Computed values

Compound; Symmetry; Method; net magnetic moment μ [μ_B/atom]
AuSn3Se2; I4/mmm; r2SCAN+rVV10; 0.00
Mg5CdS6; C2/m; r2SCAN+rVV10; 0.00